DFT results

Sr₄NiO₆ (strontium nickel oxide) (R-3c, No. 167), Vac_Ni⁰, supercell size: 44 atoms by r²SCAN+rVV10 → total spin moment per cell 4 μ_B, maximum local spin moment 0.519 μ_B